amorphous NbN with one Nb atom replaced by K, site average
functional: DFT (r2SCAN)
remark: not checked against measurements; a learned potential made the glass; only 1 site gave a value; sites were chosen for an easy hop of the host's atom
energy barrier for hopping into an adjacent Nb vacancy: 0.56 eV
vacancy-mechanism activation energy referenced to Nb self-diffusion, ΔEm − Eb with Eb positive for attraction: -1.84 eV